Calculated properties

C solute at an interstitial site of the Σ27 (1 -4 1)/(-11 -4 5) asymmetric boundary in fcc Cu, 35.4°, stability rank 47 (of 65 sites, from the most stable down) by ML interatomic potential, 1.23 solute atoms per nm² of area / RPBE (remark: not checked against measurements) / solute segregation energy with respect to the most stable solute site in bulk Cu (negative for attraction): -0.13 eV